Task: estimate the LAK ΔSCF on r2SCAN geometries result for a Ga atom (neighbours O at 1.85, 1.86 and 1.97 Å; H at 1.52 Å; nearest metal Ga at 2.99 Å; 1.52 Å from the defect) at interstitial H (charge -1; as H on metal; nearest metals Ga at 1.5 Å, Ga at 2.6 Å, Ga at 2.7 Å, In at 2.8 Å and Ga at 3.1 Å) in amorphous InGaO_x (In/Ga = 1/5) (remark: not checked against measurements; a learned potential made the glass; usually not the lowest form at this charge; includes a lasting rearrangement of the glass; without the cell's charged background, about 0.2 eV higher per unit of positive charge).
Answer: core-level Ga 2p binding-energy shift (relative to its element's mean in the defect-free film) -0.35 eV

Task: estimate the rev-vdW-DF2 result for a bilayer of α-In2Se3-type Ga2Te3 (fourfold side down) on α-In2Se3-type Ga2Te3 (fourfold side up) midway between AcBbA BcCaB and AcBbA CaAbC stacking (stacking notation starts at the bottom, capitals mark anions) (remark: not checked against measurements; rough, as the gap is nearly or fully closed; a layer's own planes slip at some shifts, so it may keep its form only by symmetry; sensitive to the choice of valence shells).
Answer: energy relative to AcBbA BcCaB stacking 21.23 meV per unit cell and interlayer spacing between the facing atomic planes 3.548 Å

Task: estimate the r2SCAN+rVV10 result for 4H-SiC(000-1), with one H on each top C atom, after replacing 3.1 H per nm² by I (0.98 nm² cell) (remark: from a provisional projection; on the hexagonally stacked one of this polytype's two terraces).
Answer: mean ICOHP of the intact back bonds to Si before the modification (surface C bonded to 1 I of the added atoms) -7.27 eV and mean ICOHP of the intact back bonds to Si after the modification (surface C bonded to 1 I of the added atoms) -7.28 eV

Task: estimate the rev-vdW-DF2 result for Pd_Ni in δ-Ni2Si(100) (Ni-terminated, 0.7 Å below the surface) (b < a < c setting) (remark: this method missed its lab check on pure metals; the clean slab may be magnetic).
Answer: substitution energy (Pd taken from solid Pd, Ni returned to ferromagnetic solid Ni) -0.20 eV

Task: estimate the PBEsol on r2SCAN geometries result for an Ti atom inserted into amorphous Al2O3 (in the 0 charge state, mean over the most stable site of each cell) (remark: not checked against measurements; a learned potential made the glass; charge or spin leaves the guest in some cells).
Answer: solution energy (against bulk Ti) 2.12 eV and solution energy (against a free Ti atom) -3.70 eV

Q: What does PBEsol on r2SCAN geometries give for Re diffusion via vacancies in Al2 Pt1 (#225) (on the Al sublattice, in a pair with one Al vacancy) (remark: the same calculation in r2SCAN missed its lab check; a structure wasn't relaxed in its final electronic state)?
A: The activation energy of diffusion at a fixed vacancy concentration is 1.67 eV.

Task: estimate the HSE06 at r2SCAN's lattice result for a Ga–O defect pair (Ga_Si–O_i) in zinc-blende Si0.5Ge0.5 (#216) (ordered alloy, charge state -1, Cs symmetry).
Answer: bond length O-Si (at the defect, 64-site cell, one k-point) 1.605 Å

Task: estimate the HSE06-D3(BJ)//r2SCAN+rVV10 result for the etch reaction AlF3(s) + 3 CH3COOH(g) → Al(CH3COO)3(g) + 3 HF(g) of bulk solid phase of AlF3 (R-3c) (remark: only r2SCAN+rVV10 has a lab check's verdict).
Answer: overall reaction energy per atom removed 2.73 eV

Q: What does LDA on PBEsol geometries give for a-Ta45C30N25 (generated by melt quenching) (remark: some light atoms bonded to each other; a learned potential made the glass)?
A: The density of states at the Fermi level is 0.30 states/(eV atom).

Task: estimate the HSE06-D3(BJ)//r2SCAN+rVV10 result for the reaction GeH3SiH3(g) → GeH3* + SiH3* (dissociative adsorption) at the two atoms of one dimer (bare Si and bare Si) on (001)-oriented Si with an otherwise Cl-saturated 2×1 surface reconstruction (slab area 2.36 nm² per cell) (remark: r2SCAN+rVV10 missed its lab check on barriers; a lower path may exist).
Answer: activation barrier (from the adsorbed state) 0.85 eV, transition-state energy (relative to the separated reactants) -0.10 eV and reverse barrier 2.76 eV

Task: estimate the HSE06 on r2SCAN geometries result for an In atom (bonded to 5 O; 3.41 Å from the defect) at an O vacancy holding two H (charge +2; as one H on metal and a hydroxyl; the missing O was bonded to 2 In, 1 Ga and 1 Zn; nearest metals In at 2.2 Å, Zn at 2.2 Å, In at 2.3 Å, Ga at 2.3 Å and In at 3.4 Å) in In-Ga-Zn oxide (amorphous, 5:1:3 metal atomic ratio) (remark: such values missed their lab check, which had only other elements; a learned potential made the glass).
Answer: quadrupole coupling C_Q of ¹¹⁵In 343 MHz

Q: What does rev-vdW-DF2 give for CH3 adsorbed on Al/Rh-terminated RhAl(110) precovered with 5.9 P per nm² (1.01 nm² cell)?
A: The net Bader charge on the adsorbate is -0.35 e, the work function change on adsorption is -0.52 eV and the highest harmonic wavenumber of the adsorbate is 3038 cm-1.

Task: estimate the harmonic transition-state theory on rev-vdW-DF2 result for SiF3N(CH3)2* dissociation to SiF2N(CH3)2* and F* on C54-phase TiSi2(131) with mixed Si/Ti termination (indexed with a < b < c) (remark: this method missed its lab check on barriers; DFT didn't follow the whole path).
Answer: log10 of the forward rate constant in s⁻¹ (200 °C) 10.0, log10 of the forward rate constant in s⁻¹ (300 °C) 10.4, log10 of the forward rate constant in s⁻¹ (400 °C) 10.7, log10 of the backward rate constant in s⁻¹ (300 °C, per site at unit coverages) -2.9 and log10 of the reaction probability per collision from the gas (300 °C) 0.0

Q: What does r2SCAN+rVV10 give for aniline adsorbed on bare α-Al2O3(1-102) (molecular adsorbate, areal density 0.82 nm⁻²)?
A: The shortest bond from adsorbate N to surface Al is 2.06 Å, the shortest hydrogen bond (N-H···O, from the adsorbate's H to the acceptor) is 1.95 Å, the largest change in C-N bond length on adsorption is 0.047 Å and the largest change in N-H bond length on adsorption is 0.026 Å.

Task: estimate the r2SCAN+rVV10 result for the band of the bend of OH bonded to two Hf (the 3rd highest in wavenumber of 4 such; one mode per cell) at the reacting site before the step O-H* + HfCl4 → O-HfCl3* + HCl on amorphous HfO2 with 6.7 OH/nm² (supercell cross-section 1.2 nm²) (remark: not checked against measurements; one small patch, and a learned potential made the glass).
Answer: infrared intensity (per cell, field normal to the surface) 35 km/mol

Q: What does HSE06+D3(BJ) give for O_i near the a-Al2O3/1L-MoS2 interface (0.2 Å into the monolayer MoS2 from interface 1, bonded to 1 S at charge 0, bonded to 1 Al + 1 S at charge -2, Fermi level at the VBM of monolayer MoS2, against O2 molecules) (remark: one site in one model; includes a wider rearrangement of the stack; not converged with the cell's size; not checked against measurements)?
A: The formation energy (charge 0) is -0.56 eV, the formation energy (charge -1) is 1.57 eV and the formation energy (charge -2) is 3.81 eV.

Q: What does HSE06 on r2SCAN+rVV10 geometries give for Pca2₁ Hf0.5Zr0.5O2 with 12.5% Tm on cation sites, compensated by vacancies on 3.12% of O sites (0 GPa, Hf14Zr14Tm4O62 quasirandom supercell, single configuration) (remark: not checked against measurements; 4f levels left out)?
A: The calculated band gap (counting any defect levels) is 5.3 eV.

Task: estimate the r2SCAN+rVV10 with HSE06 band edges result for Bi on Se's site in MgZnSe2 (P-4m2) (an ordered alloy) (remark: spin-orbit coupling matters here, and is left out; an unsure finite-size correction; the host's gap may be too narrow; this method missed its lab check).
Answer: transition level above valence band (+3/+1) 0.35 eV and transition level below conduction band (+3/+1) 2.59 eV

Task: estimate the rev-vdW-DF2 result for the reaction Ru(dmpd)2* → Ru(CH3C(CH)CHC(CH2)CH3)(dmpd)* + H* on Ru(10-15) precovered with 5.9 O per nm² (1.69 nm² cell, dmpd: 2,4-dimethylpentadienyl) (remark: this method missed its lab check on clean surfaces' barriers; the layer rearranges into a higher form than its reference, and a lower one may exist; the search may have missed a lower arrangement of the layer; it binds differently on the clean surface).
Answer: energy of the transition state less that on the clean surface, both relative to the gas 2.34 eV

Task: estimate the PBE0-D3(BJ)/SMD//B3LYP-D4 result for the aqueous Zr(OH)3-OZr(OH)3 + H3PO4 reaction (Zr–O cleavage, ZrO2 cluster model) (microsolvated by 3 extra waters, 1 mol/L etchant, metal binds the entering ligand first) (remark: this method missed its lab check; includes the metal's uptake of water; the metal may hold too few waters; forms with a further bridge, which can be much lower, were left out).
Answer: Gibbs energy of the product complex relative to the separated reactants (25 °C) -91.0 kJ/mol

Q: What does PBE0-D3(BJ)/SMD//B3LYP-D4 with no outer waters give for the aqueous conversion of [Ce(C2HO4)(H2O)8]³⁺ (capped square antiprismatic, singlet, ligand bound by 1 carboxyl O, protonated at carboxyl O) to [Ce(C2HO4)(H2O)6]³⁺ (square antiprismatic, singlet, ligand bound by 2 carboxyl O, protonated at carboxyl O) (balanced by liquid water; ligand, in any protonation state: oxalate) (remark: not checked against measurements)?
A: The standard Gibbs energy change at 25 °C is -18.6 kJ/mol.

Task: estimate the ωB97M-V/SMD//B3LYP-D4 result for the aqueous cleavage of the Si-O bond of SiF-O at a corner of the prism Si6O9, on the edge between its two triangles, whose other corners bear H (a cluster model of SiO2) by water (helped by H3PO4) (3 further explicit waters, etchant at 1 mol/L, associative path) (remark: this method missed its lab check).
Answer: electronic energy of the reactant complex relative to the separated reactants -27.2 kJ/mol, electronic energy of the first transition state relative to the separated reactants (Si-O forms) -10.5 kJ/mol, electronic energy of the first intermediate relative to the separated reactants (adduct) -15.6 kJ/mol, electronic energy of the second transition state relative to the separated reactants (H transfer) -12.5 kJ/mol, electronic energy of the second intermediate relative to the separated reactants (adduct) -19.3 kJ/mol and electronic energy of the third transition state relative to the separated reactants (Si-O breaks and 2 H transfers) 19.1 kJ/mol

Q: What does DFT-r2SCAN give for Mo-for-Al substitution at the Σ5 (210)[001] symmetric tilt grain boundary in RuAl of CsCl type (Al substitutional site, 3.5 Å off the boundary plane, 1 solute/1.19 nm²) (remark: not checked against measurements)?
A: The segregation energy from a substitutional site in bulk RuAl (negative if bound) is 0.24 eV.

Q: What does HSE06-D3(BJ)//r2SCAN+rVV10 give for the reaction H2O(g) + H* → OH* + H2(g) (exchange with a surface group; the molecule's H atom bonds to the surface group's H atom, and the rest of the molecule stays on the surface) at a surface In atom on InN(0001) surface with hydrogen adatoms (75% H coverage of the top-layer atoms, lateral cell area 1.30 nm²) (remark: not checked against measurements)?
A: The activation barrier (from the adsorbed state) is 0.79 eV, the transition-state energy (relative to the separated reactants) is -0.32 eV and the reverse barrier (from the adsorbed products) is 0.21 eV.

Q: What does r2SCAN on HSE06 geometries give for a vacancy–H defect pair (V_Ge–H_i) in Ge-I (at the measured lattice, charge 0, spin 1/2, about Cs symmetry, nucleus: Ge with 4 Ge at 2.44 to 2.49 Å, 5.89 Å from the atom with the most spin, mean of 2 alike) (remark: probably depends on the cell's size; sensitive to the k-mesh; rough, as it's sensitive to the k-mesh; the isotropic part lacks core polarization)?
A: The isotropic ⁷³Ge hyperfine coupling a is -9.60 MHz and the axial ⁷³Ge hyperfine coupling b (A∥ = a + 2b) is -2.12 MHz.

Task: estimate the DFT-PBEsol result for Co (#194) ((10-10) biaxial tension, equal in-plane strains, zero out-of-plane normal stress) (remark: past the first instability in PBEsol).
Answer: magnetic moment (per 2-atom cell, at 8% biaxial strain) 3.37 μB, magnetic moment (per 2-atom cell, at 10% biaxial strain) 3.45 μB, magnetic moment (per 2-atom cell, at 11.4% biaxial strain) 3.51 μB, magnetic moment (per 2-atom cell, at 12% biaxial strain) 3.54 μB, magnetic moment (per 2-atom cell, at 13% biaxial strain) 3.6 μB and magnetic moment (per 2-atom cell, at 14% biaxial strain) 3.62 μB

Q: What does rev-vdW-DF2 give for the elementary step CHC(O)CO* + * → CHC(C)O* + O* on Ir(100)?
A: The C-O distance in the transition state (breaking bond) is 1.94 Å, the magnitude of the transition state's imaginary frequency (rigid slab) is 385 cm-1, the net Bader charge on the adsorbate in the transition state is -1.09 e and the zero-point correction to the forward barrier is -0.04 eV.

Task: estimate the DFT-r2SCAN result for N on O's site in anatase TiO2 (I41/amd) (net spin 0 μB at charge +5 and 1 μB at charge +4) (remark: it has rearranged away from the named sites; one charge is never the lowest (negative U); the host also self-traps holes; from an extrapolated curve; such barriers missed their lab check, and real ones can be far lower).
Answer: Marcus capture barrier (hole capture at charge +4) 0.00 eV

Q: What does RPBE//rev-vdW-DF2 give for the reaction Al(CH3CH(CH2)CH3)3Cl* + Ni(tmeda)Cl* → Ni(CH3CH(CH2)CH3)(tmeda)Cl* + Al(CH3CH(CH2)CH3)2Cl* on Al-terminated Ni2Al3(10-11) (tmeda: tetramethylethylenediamine) (remark: this method puts whole depositions too far uphill)?
A: The reaction energy (each species adsorbed separately) is 2.61 eV.

Task: estimate the r2SCAN+rVV10 result for the reaction O-H* + Al(NMe2)3 → O-Al(NMe2)2* + HNMe2 (first ligand exchange) on OH-terminated α-cristobalite SiO2(101) with 4.9 OH nm⁻² as single silanols (slab area 1.63 nm² per cell) (remark: this method missed its lab check on barriers; no saddle was found; the barrier from the intact adsorbed state is unknown).
Answer: activation barrier (from the start of the path) 0.00 eV

Task: estimate the HSE06 on r2SCAN geometries result for Si_Sb substitutional defect at a 90° Shockley partial with Sb core in Ga1 Sb1 (#216) (Burgers vector 1/6⟨112⟩, line along ⟨110⟩, glide plane (111), core structure: glide set, with the double-period reconstruction, one defect per 17.3 Å of line) (remark: the same calculation in r2SCAN missed its lab check in Si; includes the potential of a charged line, which depends on the cell; an electronic state is unsure).
Answer: binding energy to the dislocation (positive if they attract, Fermi level 0.1 eV above the valence band) 0.43 eV and binding energy to the dislocation (positive if they attract, Fermi level 0.58 eV above the valence band) 0.43 eV

Q: What does DFT-r2SCAN give for a Be–H defect pair (Be_C–H_i) in diamond (C) (charge 0, Cs symmetry, local vibrational mode: the 3rd highest of 3) (remark: may depend on the cell's size and k-points)?
A: The share of the mode's kinetic energy (on the defect's Be) is 0.31, the share of the mode's kinetic energy (on a C 1.57 Å from the defect's Be) is 0.25, the share of the mode's kinetic energy (on the defect's H) is 0.05, the share of the mode's kinetic energy (on a C 1.59 Å from the defect's Be) is 0.05 and the angle of the motion from a ⟨110⟩ direction (for the defect's Be) is 13 degrees.